Simulation summary

cubic BAs in F-43m, #216, Si substitutional on B (SiB), in the q = +1 charge state | DFT-PBEsol | on-site force constant of Si (in any direction) 18.9 eV/Å²
w-AlN, Si interstitial (Si(i)), in the q = +4 charge state | DFT-r2SCAN (remark: rough, as an atom is too loosely held to be harmonic) | on-site force constant of Si (softest direction) 18.2 eV/Å² | on-site force constant of Si (intermediate direction) 25.6 eV/Å² | on-site force constant of Si (stiffest direction) 52.6 eV/Å²
BN in F-43m, Si on N's site, charge -1 | DFT-HSE06 | on-site force constant of Si (in any direction) 49.0 eV/Å²
4H-SiC, polytype 4H, h site of the Si sublattice | DFT-PBEsol | on-site force constant of Si (softest direction) 24.6 eV/Å² | on-site force constant of Si (intermediate direction) 25.3 eV/Å² | on-site force constant of Si (stiffest direction) 25.3 eV/Å²
cubic diamond (C), Si interstitial (Si(i)), neutral charge state, spin magnetic moment 2 μB | DFT-PBEsol (remark: from a small supercell, whose images affect the defect strongly) | on-site force constant of Si (softest direction) 40.0 eV/Å² | on-site force constant of Si (intermediate direction) 47.0 eV/Å² | on-site force constant of Si (stiffest direction) 54.9 eV/Å²